DFT results

* β-Si₃N₄(0001) (OH: 6.0 nm⁻², NH: 6.0 nm⁻²), etch step (*N)2(*NH)SiF + HF(g) → (*N)(*NH)SiF2 + *NH (HF breaking the Si-N back bond (to *N), with a neighbouring group of the surface as the proton's relay), 1.50 nm² cell: r2SCAN+rVV10 (remark: the surface is metastable, as it has a lower form) outward supercell dipole with surface-bound products minus that of the starting surface 0.47 e Å
* adsorbate-free Si(001)-(2 × 1), reaction B(CH3)3(g) → B(CH3)2* + CH3* (dissociative adsorption; the two halves go to the two atoms of one dimer) at whichever two nearby dimer atoms give the lowest path (bare Si and bare Si), 2.36 nm² cell: r2SCAN+rVV10 outward dipole change Δμ per cell (TS − initial surface) 0.08 e Å, Hirshfeld charge Q_Hirsh (reacting B, TS) 0.03 e, Hirshfeld charge Q_Hirsh (reacting C, TS) -0.14 e, change in the supercell dipole normal to the surface (positive outward), products adsorbed vs. before the step 0.39 e Å
* AlN(11-20), otherwise clean, reaction Cl* + H* → HCl(g) (recombinative desorption) at two bonded surface atoms (Al-Cl and N-H), 1.07 nm² cell: r2SCAN+rVV10 change in outward dipole moment per cell from the pre-reaction to the post-reaction surface (any gaseous product removed) 0.30 e Å
* H-terminated Si₀.₅Ge₀.₅(100)-(2×1) with one H per dimer atom, etch step (*Ge)(*Si)(*SiH)GeH + HCl(g) → (*Ge)(*Si)GeHCl + *SiH2 (HCl breaking the Ge-Si dimer bond), at the Ge that starts bonded to H at 1.54, Si at 2.40, Si at 2.46 and Ge at 2.44 Å, whose 2.46 Å bond breaks, 1.22 nm² cell: r2SCAN+rVV10 (remark: one random arrangement of the alloy) dipole change Δμ per cell along the outward surface normal (TS minus starting surface) -0.50 e Å, net charge on the reacting Ge atom at the transition state from Hirshfeld population analysis 0.16 e, net charge on the reacting Si atom at the transition state from Hirshfeld population analysis 0.15 e, net charge on the reacting Cl atom at the transition state from Hirshfeld population analysis -0.27 e, net charge on the reacting H atom at the transition state from Hirshfeld population analysis -0.04 e, outward supercell dipole with surface-bound products minus that of the starting surface -0.21 e Å
* OH-covered a-InGaZnO₄ with 6.9 OH sites per nm², reaction O-H* + GaCl3 → O-GaCl2* + HCl (first ligand exchange), 1.16 nm² cell: r2SCAN+rVV10 (remark: one patch of a glass that a learned potential made) change in outward dipole moment per cell from the pre-reaction to the post-reaction surface (any gaseous product removed) -0.60 e Å
* low-cristobalite SiO₂(101) with 4.9 NH₂ per square nanometre, etch step (*O)3Si(NH2) + H2O(g) → (*O)3Si(OH) + NH3(g) (H2O replacing NH2), 1.63 nm² cell: r2SCAN+rVV10 (remark: the surface is metastable, as it has a lower form) change in outward dipole moment per cell after the reaction step and removal of any gaseous product, relative to the surface before the step -0.20 e Å
* (111) surface of germanium with every outermost atom terminated by a single hydrogen atom, etch step (*Ge)3GeH + NF2(g) → (*Ge)3Ge• + NHF2(g) (NF2• taking H), 1.25 nm² cell: r2SCAN+rVV10 dipole change Δμ per cell along the outward surface normal (TS minus starting surface) -0.16 e Å, net charge on the reacting Ge atom at the transition state from Hirshfeld population analysis 0.03 e, net charge on the reacting H atom at the transition state from Hirshfeld population analysis -0.03 e, net charge on the reacting N atom at the transition state from Hirshfeld population analysis 0.10 e, change in outward dipole moment per cell after the reaction step and removal of any gaseous product, relative to the surface before the step -0.03 e Å
* AlN(000-1) under H coverage, neutral Sb atom on N's site, H on three top atoms in four, 1.00 nm² cell: r2SCAN+rVV10 (remark: includes a rearrangement of the surface) change in the cell's outward dipole (with Sb in the top atomic layer (a covered site), from the slab with Sb in the fifth atomic layer) -0.44 e Å, change in the cell's outward dipole (with Sb in the top atomic layer (a threefold site), from the slab with Sb in the fifth atomic layer) -0.59 e Å, change in the cell's outward dipole (with Sb in the third atomic layer, from the slab with Sb in the fifth atomic layer) -0.26 e Å
* hydroxylated monoclinic HfO₂ (-111) with terminal and bridging OH densities of 2.3 and 2.3 nm⁻² respectively, reaction O-SiH3* + H2O → O-SiH2(OH)* + H2 (co-reactant's ligand exchange; following O-H* + SiH3(NiPr2) → O-SiH3* + HNiPr2; the grafted Si is bonded to two O of the surface), 1.31 nm² cell: r2SCAN+rVV10 change in outward dipole moment per cell from the pre-reaction to the post-reaction surface (any gaseous product removed) 0.16 e Å